initially unpassivated ruthenium (0001) surface with oxygen adsorbed to an areal density of 5.3 atoms/nm², 0.76 nm² cell; r²SCAN+rVV10 (remark: from a provisional projection); mean ICOHP of the intact Ru–Ru back bonds before modification, for surface Ru bonded to 1 O of the added atoms: -1.57 eV; mean ICOHP of the intact Ru–Ru back bonds after modification, for surface Ru bonded to 1 added O: -1.46 eV